clean RuO2(110) surface with an adsorbed Bi_2 cluster, most stable cluster geometry obtained, surface reaction not included by r2SCAN+rVV10 (remark: this method missed its lab check; the slab's magnetism may be an artefact) -> energy gain per atom on clustering of isolated adatoms (positive if clustering is favourable) 0.45 eV, detachment energy of one atom to an isolated adatom 0.90 eV, cluster binding energy per atom with respect to atoms in vacuum (> 0 if bound) 2.90 eV
the gas-phase dissociation Zr(NHMe)(NMe2)3⁻ → Zr(NHMe)(NMe2)2⁻ (rearranged) + NMe2 by ωB97M-V//ωB97X-D3(BJ) (remark: not checked against measurements; the ion is at best metastable) -> 0 K dissociation energy 3.23 eV
α-cristobalite SiO2(101) with 4.9 single Si-OH groups per nm², reaction O-Co(C5H5)* + H2 → O-CoH* + CpH (co-reactant's ligand exchange; following O-H* + CoCp2 → O-Co(C5H5)* + CpH; the grafted Co is bonded to one O and one OH of the surface), 1.63 nm² surface cell by RPBE//r2SCAN+rVV10 (remark: r2SCAN+rVV10 missed its lab check on barriers; a spin crossing wasn't calculated; its electronic state is in doubt; the reference surface isn't in its lowest form) -> transition-state energy relative to the separated reactants 0.43 eV
the gas-phase ligand exchange ScBr3 + SiH(CH3)3 → ScHBr2 + SiBr(CH3)3 by collision-limit rate theory on CCSD(T)//ωB97X-D3(BJ) (remark: not checked against measurements; no saddle was found, and the real rate may be far lower) -> log10 rate constant (upper bound, cm3 molecule-1 s-1, 100 °C, high-P limit) -25.2, log10 rate constant (upper bound, cm3 molecule-1 s-1, 200 °C, high-P limit) -21.6, log10 rate constant (upper bound, cm3 molecule-1 s-1, 300 °C, high-P limit) -19.3, log10 rate constant (upper bound, cm3 molecule-1 s-1, 400 °C, high-P limit) -17.6
Si27C18O45H54 model of porous organosilicate glass (SiCOH) with two methyls for every three silicon atoms, reaction Si-CH3 + CH3OH → Si-OCH3 + CH4 of one molecule with one Si-CH3 bond, one typical bond, r = 1.83 Å, θ(Si–C–X) = 110°/110°/112°, nearest neighbors of attacked Si: 3 O and 1 C, of leaving C: 3 H and 1 Si by r2SCAN+rVV10 (remark: this method missed its lab check on reaction energies; the glass is a bond-switching model) -> Δ_rG at 25 °C and gas partial pressures of 1 bar each, with the by-product released as a gas -1.10 eV, Δ_rG at 400 °C and gas partial pressures of 1 bar each, with the by-product released as a gas -0.97 eV, Δ_rG at 900 °C and gas partial pressures of 1 bar each, with the by-product released as a gas -0.78 eV
β-ZrF4(100) with one added ZrF4 unit, reaction Zr(tfac)4* → Zr(tfac)4(g) (tfac = trifluoroacetylacetonate) at the added Zr atom (originally bonded to 6 F), 1.54 nm² cell by HSE06-D3(BJ)//r2SCAN+rVV10 (remark: not checked against measurements; a state may be metastable; crowded by its periodic images) -> desorption energy of the volatile etch product 1.78 eV
gaseous TeH(NiPr2), name: (diisopropylamido)hydridotellurium by binary-encounter-Bethe (BEB) theory on Hartree-Fock orbitals with an ωB97M-V threshold (remark: not checked against measurements) -> Maxwellian electron-impact ionization rate coefficient at T_e = 2 eV 1.1e-15 m³/s, Maxwellian electron-impact ionization rate coefficient at T_e = 3 eV 6.9e-15 m³/s, Maxwellian electron-impact ionization rate coefficient at T_e = 5 eV 3.8e-14 m³/s, Maxwellian electron-impact ionization rate coefficient at T_e = 10 eV 1.8e-13 m³/s
amorphous In-Ga mixed oxide with a molar In-to-Ga ratio of 1:1, O atom (bonded to 3 Ga; to 1 In and 3 Ga without the defect; 3.03 Å from the defect) at an O vacancy holding one H (charge +1; as H on metal; the missing O was bonded to 3 In and 1 Ga; nearest metals In at 2.5 Å, In at 2.5 Å, In at 2.7 Å, Ga at 2.7 Å and In at 3.0 Å) by HSE06 on r2SCAN geometries (remark: such values missed their lab check; a learned potential made the glass; includes a lasting rearrangement of the glass) -> NQCC C_Q for ¹⁷O 4.75 MHz
hexagonal lanthanum oxide (#164), F–N complex (FO–NO), 0 charge state, at the O site coordinated by 6 La (2.73 Å) and the one coordinated by 4 La (2.37–2.45 Å) by r²SCAN (remark: such values missed their lab check, which had only other elements) -> La 3d binding energy shift relative to defect-free bulk in the initial-state approximation (single atom 6.6 Å from the defect centre) 0.11 eV
amorphous Ga-Zn oxide (Ga:Zn = 1:2), O atom (neighbours Ga at 1.89 Å (which has 5 O), Ga at 1.93 Å (5 O), Zn at 1.95 Å (4 O), Zn at 2.38 Å (4 O); 3.98 Å from the defect) at an O vacancy holding two H (charge 0; as two H on metals; the missing O was bonded to 2 Ga and 1 Zn; nearest metals Zn at 1.7 Å, Ga at 2.3 Å, Ga at 2.3 Å, Zn at 3.4 Å and Ga at 3.4 Å) by r²SCAN (remark: not checked against measurements; a learned potential made the glass; with the core hole its sign may differ) -> initial-state chemical shift of the O 1s binding energy from its mean in the defect-free film 0.18 eV, initial-state contribution to the O 1s binding energy shift, referenced to the same atom with no defect present 0.41 eV
protonolysis reaction TiF4 + CH3C(O)OH → Ti(CH3C(O)O)F3 + HF in the gas phase by transition-state theory with Eckart tunneling on ωB97M-V//ωB97X-D3(BJ) (remark: this method missed its lab check on rates) -> log10 P_rxn (per collision, T = 100 °C, high-pressure limit) -7.6, log10 P_rxn (per collision, T = 200 °C, high-pressure limit) -7.1, log10 P_rxn (per collision, T = 300 °C, high-pressure limit) -6.7, log10 P_rxn (per collision, T = 400 °C, high-pressure limit) -6.4
Pca2_1 HfO2 (111) slab in vacuum (6 cation layers), polar axis c, 1 OH⁻ on the positive face and 1 H⁺ on the negative face, with 2 Y for Hf and 1 O vacancy per 45 Å² cell, dopants in the outermost cation layer at the positive face by r2SCAN+rVV10 (remark: this method missed its lab check; includes a lasting rearrangement of the host) -> energy change on moving Y from the middle of the film to this layer (negative if favorable) -1.314 eV per Y
F_i in a-In-Zn-O (In:Zn = 1:2) by DD-PBE0 (remark: a learned potential made the glass; not checked against measurements; a lower hop is often missed; one hop doesn't show how mobile it is) -> σ(E_m,min) over sites, F single hop, q = -1 0.39 eV
monoclinic gallium oxide, Cd on the Ga site (CdGa), charge 0, spin 1/2, on the Ga site with 6 O at a mean 2.00 Å, about C1 symmetry, nucleus: O with 3 Ga at 1.86 to 2.07 Å and 1 Cd at 2.21 Å, 4.35 Å from the atom with the most spin by r2SCAN on HSE06 geometries -> ¹⁷O quadrupole coupling constant -2.12 MHz, Voronoi spin population of the atom 0.141 electrons
α-alumina, C–Si complex (CO–SiAl), charge +1, spin 1, about C1 symmetry, nucleus: O with 4 Al at 1.85 to 2.03 Å, 2.58 Å from the atom with the most spin by r2SCAN on HSE06 geometries -> ¹⁷O quadrupole coupling constant 2.49 MHz, Voronoi spin population of the atom 0.072 electrons
4H-silicon carbide, N–N complex (N_i–N_i), most favourable atomic arrangement for each defect charge by r²SCAN (remark: not checked against measurements) -> Ω_rel at q = 0 18.8 Å^3, dE_f/dε for biaxial strain in the (001) plane, tension positive, q = 0 -510 meV/%, lowest slope of formation energy vs. tensile strain among defect orientations, uniaxial stress along [100], charge 0 -392 meV/%, strain sensitivity of the defect formation energy under [100] uniaxial tensile stress, signed maximum over orientations (q = 0) -94 meV/%
unpassivated Cu(111) surface, reaction Ni(CO)4 → Ni(CO)3* + CO* (dissociative adsorption), 0.88 nm² surface cell by rev-vdW-DF2//r2SCAN+rVV10 (remark: not checked against measurements) -> binding energy before reaction (negative if bound) -0.65 eV, energy change on going from the separated reactants to the product -0.81 eV, E_rxn at the most stable site found (product vs. separated reactants) -1.20 eV
monoclinic HfO2 (P21/c), In on Hf's site next to Sn on Hf's site, charge 0, spin 1/2, about C1 symmetry, nucleus: Hf with 7 O at 2.03 to 2.21 Å, 2.14 Å from the atom with the most spin by r2SCAN on HSE06 geometries (remark: a lower, rearranged state exists) -> Voronoi spin population of the atom -0.014 electrons
the reaction Cu(acac)* → Cu* + acac* on Al/Cu-terminated θ-CuAl2(101), acac: acetylacetonate by RPBE//rev-vdW-DF2 (remark: this method puts whole depositions too far uphill) -> reaction energy at infinite separation of the adsorbed species -0.24 eV
HNMe2 adsorbed on AlN(0001), with three F for every four top Al atoms, coverage 1.00 per nm², intact by rev-vdW-DF2//r2SCAN+rVV10 (remark: not checked against measurements; the slab has an unscreened polarization field; a bond of the surface opens) -> ΔE_ads (negative means binding) -2.28 eV
inward hydrogen diffusion at Al3Ti(110) (Al-terminated), weakest-bound atom of a 10.0 atoms/nm² H adlayer (7 per supercell), from its preferred adsorption site to its preferred subsurface site in the top 2.15 Å, others still adsorbed by rev-vdW-DF2 (remark: not checked against measurements) -> effective barrier for the overall process, ZPE not included 0.42 eV, shift in activation energy due to zero-point vibrations 0.01 eV, attempt frequency at 300 °C 8.2e+12 s⁻¹
second intermediate in the aqueous cleavage of the Si-H bond of SiH(GeH3)2-H (a cluster model of SiGe) by water (helped by NH3), 3 further explicit waters, etchant at 1 mol/L, associative path; at this point: with the bond broken and a new group on the center by B3LYP-D4/C-PCM -> Si–H_LG distance (LG: leaving group) 5.497 Å, d(Si–O) of the new bond 1.665 Å, new bond–leaving group bond angle 37 deg
reaction Si3H8* → SiH3SiHSiH3* + H* on Si-terminated tetragonal MoSi2(112) precovered with 3.6 (Cp) per nm², surface cell area 1.65 nm² by harmonic transition-state theory on r2SCAN+rVV10//rev-vdW-DF2 (remark: the same calculation in rev-vdW-DF2 missed its lab check on clean surfaces' barriers; the barrier may be too high, as the path starts above the reactants' lowest state; the layer rearranges into a higher form than its reference, and a lower one may exist; the search may have missed a lower arrangement of the layer) -> log10 k_f(200 °C) in s⁻¹ -1.9, log10 k_f(300 °C) in s⁻¹ 0.4, log10 k_f(400 °C) in s⁻¹ 2.0, log10 of the reactive uptake coefficient at 300 °C, excluding site blocking by the layer -13.2
CH3OH* → CH2OH* + H* on Ru(0001) precovered with 5.9 O/nm², surface cell area 1.02 nm² by harmonic transition-state theory on r2SCAN+rVV10//rev-vdW-DF2 (remark: the same calculation in rev-vdW-DF2 missed its lab check on clean surfaces' barriers; the barrier may be too high, as the path starts above the reactants' lowest state; any barrier to entering the layer is left out) -> log10 of the reactive uptake coefficient at 300 °C, excluding site blocking by the layer -2.7
dimer-reconstructed Si(100)-(2×1) surface with each dimer atom capped by one Br, etch step (*Si)2(*SiBr)SiBr + Cl(g) → (*Si)2SiBrCl + *SiBr• (Cl• breaking the Si-Si dimer bond), 1.18 nm² surface cell by RPBE//r2SCAN+rVV10 (remark: r2SCAN+rVV10 missed its lab check on barriers; a barrierless path may exist; semilocal DFT tends to lower or remove radicals' barriers) -> energy barrier from the adsorbed state 0.70 eV, reverse activation barrier relative to an intermediate 0.81 eV
Ir(acac)3* → Ir(acac)2* + acac* step on iridium (111) bearing 3.7 adsorbed CO per nm², 1.61 nm² cell, acac: acetylacetonate by harmonic transition-state theory on rev-vdW-DF2 (remark: this method missed its lab check on clean surfaces' barriers; any barrier to entering the layer is left out; DFT didn't follow the whole path; may be too fast, as any rise to the separated fragments isn't counted) -> log10 of the reactive uptake coefficient at 300 °C, excluding site blocking by the layer -6.8
N vacancy near the interface of pseudomorphic Al0.25Ga0.75N on GaN(0001), 4.2 Å into the GaN from interface 1, the Ga face, (0001), of GaN against Al0.25Ga0.75N, total charge +2, reaction: H in the N vacancy → the vacancy + H on a nearby anion by r²SCAN (remark: one path at one site in one model; the products have a lower arrangement; not checked against measurements) -> reverse reaction barrier 0.77 eV, total-energy change from initial to final state 1.53 eV
Al(111) (clean surface), Cl atom (in Cl4Ta; bonded to Ta, and to Al of the surface; one of 2 alike) of the adsorbed product of the step TaCl5 → TaCl4* + Cl*, at a coverage of 0.91/nm² by RPBE ΔSCF on r2SCAN+rVV10 geometries (remark: its lab check passed, but had no case like this; the product may have lower forms) -> Cl 2p3/2 core-level binding energy relative to E_F (calibrated against one experimental peak) 199.11 eV
H_i in a-In-Nb-O (In:Nb = 5:1), q = -1, H–Nb = 1.84 Å, nearest O at 2.36 Å from H by r²SCAN (remark: a learned potential made the glass; this method's wavenumbers just missed their lab check) -> highest H vibrational frequency in the harmonic approximation 1622 1/cm, H Bader charge -0.50 e
amorphous In-Ga-Zn oxide (In:Ga:Zn = 1:1:2), O atom (neighbours Ga at 1.86 Å (which has 4 O), In at 2.07 Å (6 O), In at 2.09 Å (5 O)), defect-free, quenched sample 8, 1 eV broadening, energy scale calibrated to ZnO's measured peak by r2SCAN with half a core hole (remark: not checked against measurements; a learned potential made the glass) -> O K-edge absorption intensity at the top of peak 1 of 3 (as a cross section) 1.22 Mb, O K-edge absorption cross section at the 2nd of 3 peaks 0.88 Mb, O K-edge absorption cross section at the 3rd of 3 peaks 0.79 Mb
Br-covered RuAl(110) (1.0 Br/nm² on the terrace), etch step *Ru + *Br → RuBr(g) (the Ru is an adatom, and takes Br from the terrace), 1.00 nm² surface cell by transition-state theory on RPBE//r2SCAN+rVV10 (remark: not checked against measurements; its electronic state is in doubt; r2SCAN+rVV10's magnetism here may be an artefact; the products lie above the transition state) -> log10(k/s⁻¹) for barrier crossing at 25 °C 9.3, log10(k/s⁻¹) for barrier crossing at 250 °C 10.7, log10(k/s⁻¹) for barrier crossing at 600 °C 11.4
GaN(10-10), with one NH2 on each top Ga and one H on each top N, band of the antisymmetric N-H stretch of weakly hydrogen-bonded NH2 bonded to Ga (2 modes per cell) at the reacting site before the step N-H* + SiMe3(NMe2) → N-SiMe3* + HNMe2, 1.0 nm² cell by rev-vdW-DF2 (remark: not checked against measurements) -> infrared intensity per cell for polarization perpendicular to the surface 0.1 km/mol